When a recoiling S atom in WS2 (2H polytype, bonded to 3 W, 150-atom cell at 0 K, at r2SCAN+rVV10's lattice, kicked about 3° off the line of one of its bonds, towards that neighbour, 3° from pointing at a bonded neighbour, 47° from the c axis, on a line that passes 0.1 Å from the W atom 2.4 Å ahead, one trajectory after a recoil of 17.2 eV) is calculated with r2SCAN molecular dynamics, the number of vacant S sites left is 1, the number of vacant W sites left is 0.00, the number of atoms left out of place (interstitial, shifted or on another element's site) is 1, the number of atoms that took a like atom's site is 0.00 and the final distance of the struck atom from its site is 5.2 Å.